Calculated properties

Calculations on CTe2 (space group Pbcn) with rev-vdW-DF2 yield a volume of 33 A^3/atom.

With EAM (force field), we obtain for Ni5Co2Cu4 (space group Cm) a volume of 11 A^3/atom.